At the LDA level, trigonal Sc3FeIn3Ge2 (P31m, trigonal) shows a density of states within about 0.4 eV of the Fermi level of 0.614 states/eV per atom.